1. Co3Ga2Ge2 (Immm, No. 71): LDA (remark: doubtful: it includes the strain energy of another functional's geometry) formation energy per atom -0.31 eV per atom
2. YLuZrP3 (Cmcm, No. 63): PBEsol (remark: doubtful: it relaxed to a cell whose proportions differ from the given one's by over 8%) electronic DOS in a window of about ±0.4 eV centered on the Fermi energy 0.267 states/eV per atom, G_Hill 74.86 GPa, isotropic Young's modulus in the Voigt–Reuss–Hill (VRH) scheme 183.2 GPa, maximum zone-centre phonon frequency ω_max of the modelled cell 342.9 cm-1, excess enthalpy over a mechanical mixture of I4/mmm Y2ZrP3 and I4/mmm Lu2ZrP3 3.854 meV atom⁻¹, Poisson's ratio (Voigt–Reuss–Hill average) 0.224
3. Ge2STe (R3m, No. 160), at 6 gigapascals: r2SCAN+rVV10 (remark: without LO-TO splitting) highest phonon wavenumber at q = 0 (without LO–TO splitting) 229 cm-1
4. BaSe2S (P-42_1m, No. 113), uniaxial [100] strain of -1%: PBEsol E(ε) − E(0) 0.271 meV atom⁻¹, longitudinal stress in uniaxial tension (+) or compression (−) -0.318 GPa